Calculated properties

Compound, Symmetry, System, Method, Remark, Result
Pb2V6O, No. 164, -, SCAN, -, density of states within about 0.4 eV of the Fermi energy 0.660 states/eV per atom
In3Mg4, No. 176, -, HSE06, -, density of states within about 0.4 eV of the Fermi energy 0.355 states/eV per atom
Pt9Ti2Zr, No. 123, "neutral Pt vacancy (VPt) (site 3 of 4), calculated in a cell of 24 atoms", r2SCAN, "doubtful: the average over energy may be far from the value at the Fermi level itself, and can even change the other way", density of states within about 0.4 eV of the Fermi energy 0.534 states/eV per atom
CaBSi, P-6m2, "C substituting for B, 8.33% C", r2SCAN, -, density of states within about 0.4 eV of the Fermi energy 0.285 states/eV per atom
Co4Si5, P21/m, "Ir substituting for Co (site 2 of 4), 1 in 16", HSE03, -, density of states within about 0.4 eV of the Fermi energy 0.166 states/eV per atom
Nb2HfSnS8, No. 10, -, v2-sregTM, -, density of states within about 0.4 eV of the Fermi energy 0.435 states/eV per atom
TiRh3, Pm-3m, "Ga substituting for Ti, 1 in 8", PBEsol, -, density of states within about 0.4 eV of the Fermi energy 0.880 states/eV per atom
CuNi2TeS5, No. 8, -, r²SCAN+D3(BJ), -, density of states within about 0.4 eV of the Fermi energy 0.523 states/eV per atom
Pt3B, No. 182, "P at the B position (PB), substituted fraction x = 1/6", HSE12, -, density of states within about 0.4 eV of the Fermi energy 0.248 states/eV per atom
Sc4CSe3, Cmmm, "Mo substituting for Sc (12-fold site), 1 in 16", r²SCAN+D3(BJ)-ATM, -, density of states within about 0.4 eV of the Fermi energy 0.354 states/eV per atom
W3NbS6Se2, No. 187, -, rVV10, -, density of states within about 0.4 eV of the Fermi energy 0.237 states/eV per atom
BiNa2Cs, No. 164, "neutral Na vacancy (VNa) (11-fold site), calculated in a cell of 32 atoms", PBEsol, -, density of states within about 0.4 eV of the Fermi energy 0.734 states/eV per atom
MoTaS3Se, No. 26, -, r2SCAN, -, density of states within about 0.4 eV of the Fermi energy 0.420 states/eV per atom
ordered Sn0.25Si0.75, No. 156, "Ge at the Sn position (GeSn) (site 2 of 2), substituted fraction x = 1/8", r²SCAN+SOC, -, density of states within about 0.4 eV of the Fermi energy 0.066 states/eV per atom
Ni2Co16P9, No. 1, well-separated dopants, PBEsol, -, density of states within about 0.4 eV of the Fermi energy 0.918 states/eV per atom; spin polarization P close to the Fermi level -41.85 %; total spin moment ms of the cell 7.05 μ_B; largest local magnetic moment (spin contribution) 0.914 μ_B; binding energy Eb of the defect pair (negative for attraction) -0.017 eV
Pd3V, No. 221, "Rh at the vanadium position (Rh_V), substituted fraction x = 1/8", r²SCAN+rVV10, -, density of states within about 0.4 eV of the Fermi energy 0.962 states/eV per atom; spin polarization P close to the Fermi level 34.80 %; largest local magnetic moment (spin contribution) 1.827 μ_B
Ta2V2Cr3W5Mo4, I-42m, -, PBEsol, -, density of states within about 0.4 eV of the Fermi energy 0.524 states/eV per atom; ΔH_mix relative to TaVW4Mo2 (P-4m2) and TaVCr4Mo2 (P-4m2) 40.85 meV atom⁻¹
NiPt2Co3Fe2, No. 5, "B at the Ni position (BNi), substituted fraction x = 1/4", PBEsol, -, density of states within about 0.4 eV of the Fermi energy 0.972 states/eV per atom; spin polarization P close to the Fermi level -38.74 %; total spin moment ms of the cell 45.99 μ_B; largest local magnetic moment (spin contribution) 2.805 μ_B
GaAuSc, No. 187, "neutral Sc vacancy (VSc) (site 1 of 2), calculated in a cell of 36 atoms", r2SCAN, doubtful, density of states within about 0.4 eV of the Fermi energy 0.424 states/eV per atom
ordered V3Sn0.5Ge0.5, No. 200, "neutral Sn vacancy (Vac_Sn), calculated in a cell of 32 atoms", HSE06, -, density of states within about 0.4 eV of the Fermi energy 0.872 states/eV per atom
Bi3Mg4, No. 220, "Ag at the Mg position (AgMg), dopant: Ag, 6.25%", BEEF-vdW, -, density of states within about 0.4 eV of the Fermi energy 0.362 states/eV per atom
SnLa3O3, No. 2, -, BEEF-vdW, doubtful, density of states within about 0.4 eV of the Fermi energy 0.231 states/eV per atom
MgCu4Bi, F-43m, "Sn substituting for Bi, 25% Sn", PBEsol+D3(BJ), -, density of states within about 0.4 eV of the Fermi energy 0.298 states/eV per atom
AgNiS4, No. 13, "neutral Ag vacancy (VAg), calculated in a cell of 24 atoms", BEEF-vdW, -, density of states within about 0.4 eV of the Fermi energy 0.596 states/eV per atom
BiY4As2Se, No. 10, -, HSE06, -, density of states within about 0.4 eV of the Fermi energy 0.236 states/eV per atom
WNb2Si3C6, No. 156, "As at the C position (AsC) (site 1 of 6), substituted fraction x = 1/24", PBEsol, -, density of states within about 0.4 eV of the Fermi energy 0.293 states/eV per atom
A15 AlMo3, -, "Si at the Al position (SiAl), substituted fraction x = 1/8", r2SCAN, -, density of states within about 0.4 eV of the Fermi energy 0.439 states/eV per atom
AuBa2Sb, No. 123, -, PBEsol, -, density of states within about 0.4 eV of the Fermi energy 0.394 states/eV per atom
NiFe2As, No. 139, -, r²SCAN+rVV10, -, density of states within about 0.4 eV of the Fermi energy 0.408 states/eV per atom; spin polarization P close to the Fermi level -15.71 %; largest local magnetic moment (spin contribution) 2.870 μ_B
GaZnIr2, No. 123, "neutral Ga on the Zn site (GaZn), calculated in a cell of 32 atoms", PBEsol, -, density of states within about 0.4 eV of the Fermi energy 0.254 states/eV per atom
CuAu2RhBa8, No. 10, "neutral Ba vacancy (VBa) (next to 2 Au and 1 Rh), calculated in a cell of 24 atoms", r2SCAN, -, density of states within about 0.4 eV of the Fermi energy 0.698 states/eV per atom
PtCu4Ca2Ge3, No. 115, "neutral Pt on the Ge site (PtGe) (4-fold site), calculated in a cell of 30 atoms", PBEsol, -, density of states within about 0.4 eV of the Fermi energy 0.408 states/eV per atom